Calculated properties

ordered Mg₀.₅Zn₀.₅Pd (I4/mmm, tetragonal)
functional: r²SCAN
bulk modulus: 131 GPa

Zr₆TlB₁₀Bi (P3m1, trigonal)
functional: r2SCAN+rVV10
density: 7.67 g/cm³
energy above competing phases: 54 meV/atom
cohesive energy: 6.67 eV/atom
states at Fermi level: 0.11 per eV per atom

Na₅NdO₄ (Immm, orthorhombic)
functional: r²SCAN
depth of the self-trapped hole's level: 1.77 eV
hole self-trapping energy: 0.67 eV

Ba₃Sr₆In₂As₆Te₃ (Aem2, orthorhombic), V_Te[0] center
functional: r2SCAN+rVV10
change of the net moment by a vacancy: 0.94 μB